Simulation summary

When AgInGa4S4Se4 (space group #111) is calculated with PBEsol, the transverse speed of sound in a polycrystal is 1.967 km/s and the elastic Debye temperature is 228.7 K. We ran PBEsol on K2LiScI2Br4 (space group I4/m) and found that its transverse speed of sound in a polycrystal is 1.667 km/s and its elastic Debye temperature is 176.2 K. When lutetium niobate (space group #36) is calculated with PBEsol, the transverse speed of sound in a polycrystal is 2.920 km/s and the elastic Debye temperature is 411.4 K. We ran PBEsol on B5N4As (space group I-4) and found that its transverse speed of sound in a polycrystal is 7.980 km/s and its elastic Debye temperature is 1351 K. When Cd2Mg3ZnS2Se4 (space group P1) is calculated with PET-MAD-S 1.6+D3(BJ) (machine-learned potential), the transverse speed of sound in a polycrystal is 2.139 km/s and the elastic Debye temperature is 245.4 K. When K2ZnPbO4 (space group P2/m) is calculated with PBEsol, the transverse speed of sound in a polycrystal is 2.522 km/s and the elastic Debye temperature is 347.3 K. When Sr2HfZrO6 (space group #8) is calculated with PBEsol, the transverse speed of sound in a polycrystal is 2.652 km/s and the elastic Debye temperature is 359.6 K. We ran HSE06 on BaSrAg2Ga6 (space group #38) and found that its transverse speed of sound in a polycrystal is 2.054 km/s and its elastic Debye temperature is 241.2 K. When B4PAsSb2 (space group #121) is calculated with PBEsol, the transverse speed of sound in a polycrystal is 4.457 km/s and the elastic Debye temperature is 591.5 K. We ran MACE-MPA-0 (machine-learned potential) on MgCdSi2S6 (space group #146) and found that its transverse speed of sound in a polycrystal is 2.786 km/s and its elastic Debye temperature is 350.3 K. We ran PET-MAD-S 1.6 (machine-learned potential) on TiV3Mo2Ru2N4 (space group C2) and found that its transverse speed of sound in a polycrystal is 3.634 km/s and its elastic Debye temperature is 541.0 K. We ran PBEsol on Cd3Nb2O8 (space group C2/m) and found that its transverse speed of sound in a polycrystal is 2.379 km/s and its elastic Debye temperature is 329.4 K. When Ga3BP4 (space group #160) is calculated with PBEsol, the transverse speed of sound in a polycrystal is 3.888 km/s and the elastic Debye temperature is 490.6 K. When Ni5AuAg2 (space group #42) is calculated with EAM (force field), the transverse speed of sound in a polycrystal is 1.644 km/s and the elastic Debye temperature is 231.8 K. When ZrSi5N8 (space group #216) is calculated with PET-OMat-S (machine-learned potential), the transverse speed of sound in a polycrystal is 4.946 km/s and the elastic Debye temperature is 781.8 K. When ZnBr3 (space group C2) is calculated with HSE06, the transverse speed of sound in a polycrystal is 0.976 km/s and the elastic Debye temperature is 96.29 K. We ran PBEsol on HfCuGaAl (space group #47) and found that its transverse speed of sound in a polycrystal is 2.904 km/s and its elastic Debye temperature is 385.1 K. When InAl2P2N (space group #44) is calculated with PBEsol, the transverse speed of sound in a polycrystal is 3.626 km/s and the elastic Debye temperature is 457.9 K. We ran PBEsol on GaAl2As3 (space group #157) and found that its transverse speed of sound in a polycrystal is 3.051 km/s and its elastic Debye temperature is 356.5 K. When Zr2MnB4 (space group Immm) is calculated with HSE06 (remark: doubtful), the transverse speed of sound in a polycrystal is 4.714 km/s and the elastic Debye temperature is 688.0 K. When KH2SI (space group #51) is calculated with PBEsol, the transverse speed of sound in a polycrystal is 1.250 km/s and the elastic Debye temperature is 136.1 K. When Pb3CdSTe3 (space group #38) is calculated with PBEsol, the transverse speed of sound in a polycrystal is 1.536 km/s and the elastic Debye temperature is 161.2 K. We ran PBEsol on Ag2CdSnSe3S (space group Pm) and found that its transverse speed of sound in a polycrystal is 1.362 km/s and its elastic Debye temperature is 154.3 K. When Ru4CuPtAl6 (space group #12) is calculated with MACE-MPA-0 (machine-learned potential), the transverse speed of sound in a polycrystal is 3.648 km/s and the elastic Debye temperature is 506.4 K. We ran PBEsol on Ca2ZrO4 (space group #55) and found that its transverse speed of sound in a polycrystal is 4.084 km/s and its elastic Debye temperature is 575.4 K. We ran PBEsol on KRb3Br4F4 (space group #38) and found that its transverse speed of sound in a polycrystal is 1.480 km/s and its elastic Debye temperature is 167.7 K. When MoWFe6Si4 (space group #139) is calculated with PET-OMat-S (machine-learned potential), the transverse speed of sound in a polycrystal is 3.800 km/s and the elastic Debye temperature is 561.1 K. We ran PBEsol on Ti2Pt2SiGe (space group #115) and found that its transverse speed of sound in a polycrystal is 2.683 km/s and its elastic Debye temperature is 348.6 K. We ran PET-OMAD-S+D3(BJ) (machine-learned potential) on CuAu3I4 (space group #215) and found that its transverse speed of sound in a polycrystal is 1.064 km/s and its elastic Debye temperature is 116.1 K. When Mg2Cd2SeTe3 (space group #42) is calculated with PBEsol, the transverse speed of sound in a polycrystal is 1.663 km/s and the elastic Debye temperature is 175.5 K. We ran PET-MAD-S 1.6 (machine-learned potential) on Mg4SiGe3N8 (space group #1) and found that its transverse speed of sound in a polycrystal is 4.862 km/s and its elastic Debye temperature is 712.6 K. We ran MACE-MPA-0 (machine-learned potential) on CrCu3Te2Se2 (space group #35) and found that its transverse speed of sound in a polycrystal is 1.626 km/s and its elastic Debye temperature is 184.0 K.